Crystal & Space group & System & Method & Result \\
\hline
wurtzite BN & - & partner: Ag(111), face: (1 0 0) & r2SCAN+rVV10 & interfacial adhesion work W_adh with Ag(111) at the r²SCAN+rVV10 level 0.75 J/m²; adhesion-to-cohesion ratio for contact with silver (111) at the r²SCAN-rVV10 level 0.32; interface energy with Ag(111) (r2SCAN+rVV10) 2.91 J/m² \\
Sr2NF & I41/amd & partner: Ag(111) & r2SCAN+rVV10 & interfacial adhesion work W_adh with Ag(111) at the r²SCAN+rVV10 level 0.75 J/m² \\
GeSi4C5 & Cmc21 & partner: Ag(111) & r2SCAN+rVV10 & interfacial adhesion work W_adh with Ag(111) at the r²SCAN+rVV10 level 1.73 J/m²; adhesion-to-cohesion ratio for contact with silver (111) at the r²SCAN-rVV10 level 0.74; interface energy with Ag(111) (r2SCAN+rVV10) 2.36 J/m² \\